## an O vacancy near the interface of amorphous SiO2 on β-Ga2O3(-201), 3.1 Å into the amorphous SiO2 from interface 2, at a site bonded to 2 Si
hybrid DFT (HSE06) results
remark: one site in one model; one charge is only metastable; includes a wider rearrangement of the stack; its rebonding leaves an atom further out short of a bond; not converged with the cell's size; this method missed its lab check; includes rebonding
vertical level above valence band of β-Ga2O3 (charge +1 to +2): 1.19 eV
E_rel (q: +1 → +2, after the vertical transition): 3.29 eV
mass-weighted structural difference between the equilibrium geometries in charge states +2 and +1: 21.1 amu^½ Å